{"formula": "Pca2_1 Hf0.5Zr0.5O2(111) ferroelectric capacitor with Si-terminated CoSi2(111) electrodes under short-circuit boundary conditions", "case": "6 cation planes thick, ordered alloy, fluorite-type CoSi2 strained to fit the film, abrupt single-domain model, polarization counted from cubic fluorite, at the interface that the polarization points toward", "xc": "r2SCAN+rVV10", "remark": "not checked against measurements", "2D density of O(film)···Si(electrode) close contacts [per nm²]": 4.4, "minimum distance between O in the film and Si in the electrode [Å]": 1.71, "interatomic distance averaged over O(film)···Si(electrode) contacts [Å]": 1.75, "2D density of Zr(film)···Si(electrode) close contacts [per nm²]": 8.8, "minimum distance between Zr in the film and Si in the electrode [Å]": 3.01, "interatomic distance averaged over Zr(film)···Si(electrode) contacts [Å]": 3.16}
{"formula": "Pca2_1 Hf0.5Zr0.5O2(001) ferroelectric capacitor with Si-terminated MoSi2(001) electrodes under short-circuit boundary conditions", "case": "8 cation planes thick, ordered alloy, tetragonal MoSi2 strained to fit the film, abrupt single-domain model, polarization counted from cubic fluorite, at the interface that the polarization points toward", "xc": "r2SCAN+rVV10", "remark": "not checked against measurements; the film reconstructed here", "2D density of O(film)···Si(electrode) close contacts [per nm²]": 3.8, "minimum distance between O in the film and Si in the electrode [Å]": 1.71, "interatomic distance averaged over O(film)···Si(electrode) contacts [Å]": 1.71, "2D density of Zr(film)···Si(electrode) close contacts [per nm²]": 9.5, "minimum distance between Zr in the film and Si in the electrode [Å]": 2.67, "interatomic distance averaged over Zr(film)···Si(electrode) contacts [Å]": 2.97}
{"formula": "Pca2_1 ZrO2(111) ferroelectric capacitor with Si-terminated CoSi2(111) electrodes under short-circuit boundary conditions", "case": "6 cation planes thick, fluorite-type CoSi2 strained to fit the film, abrupt single-domain model, polarization counted from cubic fluorite, at the interface that the polarization points toward", "xc": "r2SCAN+rVV10", "remark": "not checked against measurements", "2D density of O(film)···Si(electrode) close contacts [per nm²]": 4.4, "minimum distance between O in the film and Si in the electrode [Å]": 1.71, "interatomic distance averaged over O(film)···Si(electrode) contacts [Å]": 1.75, "2D density of Zr(film)···Si(electrode) close contacts [per nm²]": 17.5, "minimum distance between Zr in the film and Si in the electrode [Å]": 3.04, "interatomic distance averaged over Zr(film)···Si(electrode) contacts [Å]": 3.16}
{"formula": "Pca2_1 HfO2(111) ferroelectric capacitor with Si-terminated NiSi2(111) electrodes under short-circuit boundary conditions", "case": "6 cation planes thick, fluorite-type NiSi2 strained to fit the film, abrupt single-domain model, polarization counted from cubic fluorite, at the interface that the polarization points toward", "xc": "r2SCAN+rVV10", "remark": "not checked against measurements; the electrode is strained by up to 6.5%", "2D density of O(film)···Si(electrode) close contacts [per nm²]": 4.5, "minimum distance between O in the film and Si in the electrode [Å]": 1.69, "interatomic distance averaged over O(film)···Si(electrode) contacts [Å]": 1.74, "2D density of Hf(film)···Si(electrode) close contacts [per nm²]": 20.1, "minimum distance between Hf in the film and Si in the electrode [Å]": 2.89, "interatomic distance averaged over Hf(film)···Si(electrode) contacts [Å]": 3.13}
{"formula": "a shorted capacitor of tetragonal (P42/nmc) HfO2 (100) between Si-ended CoSi2(001) electrodes", "case": "8 cation planes thick, clamped to the polar phase's lattice, pseudocubic indices, fourfold axis in the plane along the polar phase's long axis, fluorite-type CoSi2 strained to fit the film, abrupt single-domain model, at the wider of its two interfaces", "xc": "r2SCAN+rVV10", "remark": "not checked against measurements; the electrode is strained by up to 5.6%; the film's middle turned polar; the film reconstructed here", "2D density of O(film)···Si(electrode) close contacts [per nm²]": 7.6, "minimum distance between O in the film and Si in the electrode [Å]": 1.69, "interatomic distance averaged over O(film)···Si(electrode) contacts [Å]": 1.69, "2D density of Hf(film)···Si(electrode) close contacts [per nm²]": 30.6, "minimum distance between Hf in the film and Si in the electrode [Å]": 2.93, "interatomic distance averaged over Hf(film)···Si(electrode) contacts [Å]": 3.06}